Calculated properties

A 2D form of W2Se3S (+0.5% in-plane biaxial strain) was studied in DFT (PBEsol), where its electron effective mass equals 0.37 m₀.
Within DFT (PBE), KRbMn2F6 (Fm-3m) is found to have a heat of formation of -2.59 eV/atom.